HSE06 on r2SCAN geometries run on low-density amorphous structure of InGaZnO4 at 4.75 grams per cubic centimetre, O atom (bonded to 2 In and 1 Ga; 2.79 Å from the defect) at interstitial H (charge -1; as H on metal; nearest metals Ga at 1.5 Å, In at 3.0 Å, Ga at 3.2 Å, Ga at 3.4 Å and Ga at 3.5 Å) (remark: such values missed their lab check; a learned potential made the glass; usually not the lowest form at this charge) finished: quadrupole coupling C_Q of ¹⁷O = 5.01 MHz
DFT-r2SCAN run on amorphous In-Ga-Zn oxide (In:Ga:Zn = 3:1:2), O atom (bonded to 2 In and 1 Ga; 3.78 Å from the defect) at interstitial H (charge -1; as H on metal; nearest metals In at 1.8 Å, Ga at 2.2 Å, Zn at 2.3 Å, In at 3.1 Å and In at 3.3 Å) (remark: such values missed their lab check; a learned potential made the glass; usually not the lowest form at this charge) finished: quadrupole coupling C_Q of ¹⁷O = 4.65 MHz, field-gradient asymmetry η = 0.35